DFT results

* In on Ta's site in amorphous TaB2, mean over sites: PBEsol on r2SCAN geometries (remark: not checked against measurements; a learned potential made the glass; sites were chosen for an easy hop of the host's atom) binding energy with an adjacent tantalum vacancy, positive when binding is favorable 0.48 eV
* B at an Ta site in a-Cu₅₀Ta₅₀, averaged over sites: r2SCAN (remark: not checked against measurements; a learned potential made the glass; some hops don't start from their lowest state; some hops differ from the host atom's; only 1 site gave a value; sites were chosen for an easy hop of the host's atom) binding energy with an adjacent tantalum vacancy, positive when binding is favorable -0.65 eV
* Zr at an Ta site in a-Ta₄₀W₃₅Si₂₅, averaged over sites: r2SCAN (remark: not checked against measurements; a learned potential made the glass; only 2 sites gave a value; sites were chosen for an easy hop of the host's atom) binding energy with an adjacent tantalum vacancy, positive when binding is favorable 0.45 eV, migration barrier into a neighboring Ta vacancy 0.55 eV, vacancy-mechanism activation energy referenced to Ta self-diffusion, ΔEm − Eb with Eb positive for attraction -0.85 eV
* Si at an Ta site in a-Ni₅₀Ta₅₀, averaged over sites: PBEsol on r2SCAN geometries (remark: not checked against measurements; a learned potential made the glass; some hops differ from the host atom's; only 2 sites gave a value; sites were chosen for an easy hop of the host's atom) binding energy with an adjacent tantalum vacancy, positive when binding is favorable -0.16 eV
* Li on Ta's site in amorphous Ta39Al14N47, mean over sites: RPBE on r2SCAN geometries (remark: not checked against measurements; a learned potential made the glass; sites were chosen for an easy hop of the host's atom) binding energy with an adjacent tantalum vacancy, positive when binding is favorable -0.48 eV, migration barrier into a neighboring Ta vacancy 0.31 eV, vacancy-mechanism activation energy referenced to Ta self-diffusion, ΔEm − Eb with Eb positive for attraction -0.88 eV
* Zn at an Ta site in a-Ta₄N₅, averaged over sites: r2SCAN (remark: not checked against measurements; a learned potential made the glass; only 1 site gave a value; sites were chosen for an easy hop of the host's atom) binding energy with an adjacent tantalum vacancy, positive when binding is favorable -0.49 eV
* Nb at an Ta site in a-Ta₅₀Si₂₀N₃₀, averaged over sites: r2SCAN (remark: not checked against measurements; a learned potential made the glass; sites were chosen for an easy hop of the host's atom) binding energy with an adjacent tantalum vacancy, positive when binding is favorable 0.01 eV, migration barrier into a neighboring Ta vacancy 1.63 eV, vacancy-mechanism activation energy referenced to Ta self-diffusion, ΔEm − Eb with Eb positive for attraction -0.15 eV